crystal & case & theory & remark & nuclear quadrupole coupling constant C_Q of ¹⁷O [MHz] \\
\hline
gallium zinc oxide (amorphous, 1 Ga per 1 Zn) & O atom (bonded to 1 Ga and 3 Zn at 1.85 to 2.11 Å), no defects, quench #6 & r²SCAN with semicore states & such values missed their lab check; a learned potential made the glass & 3.03 \\
indium zinc oxide (amorphous, 1 In per 2 Zn) & O atom (bonded to 1 In and 3 Zn; to 1 In and 2 Zn without the defect; 2.28 Å from the defect) at interstitial H (charge -1; as H on metal; nearest metals Zn at 1.6 Å, In at 1.9 Å, Zn at 2.1 Å, Zn at 2.6 Å and Zn at 3.2 Å) & HSE06 on r²SCAN geometries & such values missed their lab check; a learned potential made the glass; usually not the lowest form at this charge & 3.93 \\